α-quartz SiO2(0001) with 9.7 geminal silanols per nm², etch step (*O)2SiF2 + HBr(g) → (*O)SiBrF2 + *OH (HBr breaking the Si-O back bond), 1.44 nm² cell by transition-state theory on RPBE//r²SCAN+rVV10 (remark: r2SCAN+rVV10 missed its lab check on barriers) => decadic logarithm of the barrier-crossing frequency per vacant site in s⁻¹ from the gas at 1 Torr and 25 °C -30.8, decadic logarithm of the barrier-crossing frequency per vacant site in s⁻¹ from the gas at 1 Torr and 250 °C -16.9, decadic logarithm of the barrier-crossing frequency per vacant site in s⁻¹ from the gas at 1 Torr and 600 °C -9.4
H-covered Si(001)-2×1, reaction GeCl2(g) + H* → GeHCl2* (insertion in a surface bond) at a surface Ge atom next to Si, 2.36 nm² cell by transition-state theory on rev-vdW-DF2//r²SCAN+rVV10 (remark: not checked against measurements) => log10 of the number of barrier crossings per second per free site from the gas at 1 Torr and 400 °C -3.7, log10 of the number of barrier crossings per second per free site from the gas at 1 Torr and 600 °C -2.5, log10 of the number of barrier crossings per second per free site from the gas at 1 Torr and 800 °C -1.7, log10 of the number of barrier crossings per second per free site from the gas at 1 Torr and 1000 °C -1.2, log10 surface reaction rate constant (s⁻¹, from the adsorbed state, 400 °C) 3.5, log10 surface reaction rate constant (s⁻¹, from the adsorbed state, 600 °C) 5.6
Si(100)-(2×1), with one F on each dimer atom, etch step (*O)2(*SiF)SiF + HF(g) → (*O)2SiF2 + *SiHF (HF breaking the Si-Si dimer bond; O inserted in two of its back bonds), 1.18 nm² cell by transition-state theory on HSE06-D3(BJ)//r²SCAN+rVV10 with a CCSD(T) cluster correction (remark: r2SCAN+rVV10 missed its lab check on barriers) => decadic logarithm of the barrier-crossing frequency per vacant site in s⁻¹ from the gas at 1 Torr and 25 °C -25.2, decadic logarithm of the barrier-crossing frequency per vacant site in s⁻¹ from the gas at 1 Torr and 250 °C -13.1, decadic logarithm of the barrier-crossing frequency per vacant site in s⁻¹ from the gas at 1 Torr and 600 °C -6.6, log10 of the elementary-step rate constant in s⁻¹ from the adsorbed state at T = 25 °C -18.7, log10 of the elementary-step rate constant in s⁻¹ from the adsorbed state at T = 250 °C -5.4
clean Ge(001)-2×1, reaction AsH3(g) → AsH2* + H* (dissociative adsorption) at the two atoms of one dimer (bare Ge and bare Ge), 2.56 nm² cell by transition-state theory on RPBE//r²SCAN+rVV10 (remark: r2SCAN+rVV10 missed its lab check on barriers) => log10 of the number of barrier crossings per second per free site from the gas at 1 Torr, 300 °C -2.4, log10 of the number of barrier crossings per second per free site from the gas at 1 Torr, 400 °C -1.7, log10 of the number of barrier crossings per second per free site from the gas at 1 Torr, 500 °C -1.2